Computed values

Crystal; Symmetry; System; Theory; Remark; Result; measured
GaAl4P5; I-4m2; (100) surface, 3.9 Å film; DFT-HSE06; -; ionization potential (IP) 6.48 eV; -
platinum digermanide (PtGe2); Pnnm, no. 58; (100)-oriented surface, 14.4 Å slab; DFT-PBE; -; density of electronic states g(E) within roughly 0.2 eV on either side of the Fermi level 0.446 states/eV per atom; -
cubic aluminium trifluoride; -; zinc-on-aluminum substitution, x_Zn = 11.1%; DFT-PBEsol; -; "total spin magnetic moment of the cell 1 Bohr magnetons; maximum spin magnetic moment on a single atom 0.188 Bohr magnetons"; -
Hf2CN; P-3m1; -; DFT (LDA); -; formation energy -1.49 eV/atom; -
N4Nb2TaZr; P3m1, no. 156; -; DFT-PBEsol; -; "lattice constant a 2.996 angstrom; length of lattice vector c 11.04 angstrom"; -
ordered Sn0.75Ge0.25O; I4mm, no. 107; 2D sheet, 2 monolayers; rev-vdW-DF2; doubtful; ionization potential (IP) 4.83 eV; -
Al4PAs2Sb; Cm; -; DFT-PBE; doubtful: it includes the strain energy of another functional's geometry; formation energy -0.40 eV/atom; -
CuSn4; Ccce, no. 68; -; DFT-r2SCAN; -; density of electronic states g(E) within roughly 0.2 eV on either side of the Fermi level 0.390 states/eV per atom; -
AsHfNi4P; Cmmm, no. 65; -; DFT (LDA); doubtful: it includes the strain energy of another functional's geometry; enthalpy of mixing ΔH_mix from the P42/mnm end members HfNi4As2 and HfNi4P2 4.779 meV per atom; -
testibiopalladite (PdSbTe); -; (001)-oriented surface, 10.0 Å slab; PET-MAD-S 1.6 (machine-learned potential); -; surface energy σ 0.40 J/m2; -
AlAsIn4P4; Cm, no. 8; neutral aluminum-on-indium antisite defect (site 3 of 4), 30-atom cell, chemical potentials of the pure elements; SCAN; doubtful: it includes the strain energy of another functional's geometry; energy of formation -0.69 eV; -
cubic BaTiO3; Pm-3m; -; HSEsol; -; theoretical band gap 3.20 eV; band gap 3.41 eV (thermal gap from high-temperature equilibrium conductivity (above 600 C), conductivity minimum vs PO2)
ordered Sc0.625Al0.375N; Cmm2, no. 35; -; DFT-PBE; doubtful: it includes the strain energy of another functional's geometry; formation energy -1.62 eV/atom; -
As3Be2PSi2; Pm, no. 6; antimony-on-silicon substitution (next to 2 As and 2 P), on 1 of 8 sublattice sites; rSCAN; doubtful: it includes the strain energy of another functional's geometry; substitution energy 1.38 eV; -
GeBiSbTe4; -; Si substituting for Sb in a sheet, 1 in 4; DFT-PBEsol; -; substitution energy 0.64 eV; -
C40 chromium disilicide(0001); P6222, no. 180; 4.2 Å slab; SevenNet-0 (machine-learned potential); -; surface energy σ 1.52 J/m2; -